Formula, Case, Functional, Remark, "Trap energy E_T − E_V for the +1/0 transition, referenced to the Ge valence band [eV]"
Ge dangling bond (backed by three O) with P in place of the Ge near the interface of GeO2 on Ge(001), "a-GeO2 side of interface 2, d = 3.6 Å", HISS, one site in one model; one charge is only metastable; the same calculation in HSE06 missed its lab check, -0.59